rVV10 run on TaPt2SSe5 in P3m1, trigonal finished: density of states within about 0.2 eV of the Fermi level = 0.304 states/eV per atom, shear modulus (Hill average) = 25.74 GPa, Young's modulus (Hill average) = 65.00 GPa, elastic constant C11 = 136.7 GPa, elastic constant C12 = 42.86 GPa, elastic constant C13 = 25.68 GPa
GGA-PBEsol run on Ba4SnP in P4/mmm, tetragonal finished: density of states within about 0.2 eV of the Fermi level = 0.693 states/eV per atom, shear modulus (Hill average) = 10.03 GPa, Young's modulus (Hill average) = 26.60 GPa, elastic constant C11 = 40.15 GPa, elastic constant C12 = 22.78 GPa, elastic constant C13 = 12.83 GPa
GGA-PBEsol run on InGa3N3Sb in P3m1, trigonal finished: density of states within about 0.2 eV of the Fermi level = 0.174 states/eV per atom
HSE06 hybrid DFT run on Y2AlSi2 in Immm, orthorhombic, -1% biaxial strain in the (001) plane finished: density of states within about 0.2 eV of the Fermi level = 0.355 states/eV per atom, energy relative to the unstrained cell = 2.221 meV/atom, mean in-plane stress, positive in tension = -1.852 GPa
optB88-vdW run on VIr2Rh in P4/mmm, +1% biaxial strain in the (110) plane finished: density of states within about 0.2 eV of the Fermi level = 0.588 states/eV per atom, mean Fermi velocity = 4.719 10⁵ m/s, energy relative to the unstrained cell = 5.567 meV/atom, mean in-plane stress, positive in tension = 6.236 GPa
r2SCAN meta-GGA run on SnGeSi in P3m1, trigonal finished: density of states within about 0.2 eV of the Fermi level = 0.022 states/eV per atom
HSE06+D3(BJ) run on Pd3TeSe5 in P3m1 finished: density of states within about 0.2 eV of the Fermi level = 0.340 states/eV per atom
GGA-PBEsol run on GaAlNAs in P-4m2, on the lattice of GaAlNP finished: density of states within about 0.2 eV of the Fermi level = 0.154 states/eV per atom